Calculated properties

| Formula | Symmetry | System | Theory | Calculated energy band gap [eV] | measured |
|---|---|---|---|---|---|
| triclinic CuCdGe₂P₃As | P1, No. 1 | - | WC | 0.00 | - |
| monoclinic PtPdOCl₂ | C2/c, No. 15 | - | HSE | 2.28 | - |
| tetragonal ZrAlAgSe₄ | I-4, No. 82 | - | SCAN+rVV10 | 1.82 | - |
| tetragonal AlGeTaO₆ | P4₂nm, No. 102 | - | GGA-PBEsol | 2.02 | - |
| monoclinic VKS₂O₈ | C2/m, No. 12 | - | sX-LDA | 3.77 | - |
| YAgMo2O8 | P-3m1 | - | DD-r²SCANH | 6.56 | - |
| CdGe2ZnO4 | Imm2 | - | r²SCAN+rVV10 | 0.60 | - |
| monoclinic CoRu₅Nb₂Ta₂ | Cm, No. 8 | Cm ordered phase, 80% dissimilar pairs | HSE | 0.00 | - |
| trigonal MoTaSnS₆ | P3m1, No. 156 | external pressure of 1.5 GPa | PBEsol+DMFT | 0.00 | - |
| cubic Cd₄Te₃Se | P-43m, No. 215 | - | B3LYP | 1.67 | - |
| rhombohedral InNa₅F₈ | R-3m, No. 166 | R-3m symmetry prior to optimization | HSE | 6.71 | - |
| titanium dioxide(B) | - | shear strain of +2.25% between the [001] and [010] directions | GGA-PBEsol | 2.77 | TiO2 (TiO2 (B), C2/m): band gap = 3.0 eV (n-type) |